Compound & Space group & Case & Theory & Remark & Log10 of the solubility in Br atoms per host atom (100 °C) & Log10 of the solubility in Br atoms per host atom (400 °C) & Log10 of the solubility in Br atoms per host atom (800 °C) \\
\hline
NTi₂ & P4₂/mnm, #136 & Br at an interstitial site, HBr/H₂ atmosphere at 1 bar per gas, in the absence of compound formation & DFT (r2SCAN) & not checked against measurements & -65.3 & -38.5 & -26.0 \\